DFT-r2SCAN gives the (102) facet of Sr2Sn in Pnma, orthorhombic a γ_surf of 0.6 J/m².
DFT-HSE06 gives bismuth diselenide in C2/m, monoclinic a theoretical minimum direct band gap of 1.30 eV and a theoretical Eg (with SOC) of 0.70 eV.
DD-RSH-CAM with spin-orbit coupling predicts that MgCdZn2S4 in Pc, monoclinic has a theoretical Eg of 4.1 eV.
DFT-HSE06 predicts that Sr7CoRh8Te8O48 in P1, triclinic has an E_form of -1.4 eV per atom.